First-principles data

Crystal  Symmetry  Functional  Result
CuZrSc4  P4/mmm, no. 123  r2SCAN meta-GGA  ρλ product along the least favorable axis 25.5 ×10⁻¹⁶ Ω m²
Mo3VTa  Cmcm, no. 63  r2SCAN meta-GGA  ρλ product along the least favorable axis 10.4 ×10⁻¹⁶ Ω m²
Zn8Ru3La3  Immm, no. 71  r2SCAN meta-GGA  ρλ product along the least favorable axis 29.4 ×10⁻¹⁶ Ω m²
Zr2ScC2  Immm, no. 71  r2SCAN meta-GGA  ρλ product along the least favorable axis 19.8 ×10⁻¹⁶ Ω m²
SnGaMg  I4mm, no. 107  r2SCAN meta-GGA  ρλ product along the least favorable axis 9.68 ×10⁻¹⁶ Ω m²
NiCo2Ti6  Fmmm, no. 69  r2SCAN meta-GGA  ρλ product along the least favorable axis 15.0 ×10⁻¹⁶ Ω m²; spin polarization of the current 39 %
RuCuZnGa  Pmmm  r2SCAN meta-GGA  ρλ product along the least favorable axis 14.7 ×10⁻¹⁶ Ω m²
Ag2CuZr  Pmm2, no. 25  r2SCAN meta-GGA  ρλ product along the least favorable axis 33.1 ×10⁻¹⁶ Ω m²
CoNi2Pt  I-4m2  r2SCAN meta-GGA  ρλ product along the least favorable axis 8.26 ×10⁻¹⁶ Ω m²; spin polarization of the current 51 %
PtCu2Au  Cmmm  r2SCAN meta-GGA  ρλ product along the least favorable axis 11.7 ×10⁻¹⁶ Ω m²
BiMn2Se4  Cmcm  r2SCAN meta-GGA  ρλ product along the least favorable axis 56.0 ×10⁻¹⁶ Ω m²; spin polarization of the current 100 %
Ga2Ca6O  P21/c, no. 14  r2SCAN meta-GGA  ρλ product along the least favorable axis 44.2 ×10⁻¹⁶ Ω m²; spin polarization of the current -96 %
GaSrSi  P-6m2, no. 187  r2SCAN meta-GGA  ρλ product along the least favorable axis 35.8 ×10⁻¹⁶ Ω m²
Pd5MgAs2  C2/m, no. 12  r2SCAN meta-GGA  ρλ product along the least favorable axis 20.6 ×10⁻¹⁶ Ω m²
InRhCa  P-62m, no. 189  r2SCAN meta-GGA  ρλ product along the least favorable axis 19.3 ×10⁻¹⁶ Ω m²
Al2FeLa6  P-62m, no. 189  r2SCAN meta-GGA  ρλ product along the least favorable axis 61.6 ×10⁻¹⁶ Ω m²